Simulation summary

orthorhombic Cd$_{2}$ZnSSe$_{2}$ (Cmc2$_{1}$, orthorhombic), substitutional Mg impurity at the Zn site, 1/6 substitution / DFT-r2SCAN / cell length a 12.60 Å / unit-cell parameter b 7.218 Å / c 6.764 Å / ⟨d$_{NN}$⟩ (dopant site, 4-fold coordination) 2.495 Å / per-atom volume change ΔV/V$_{0}$ 0.835 %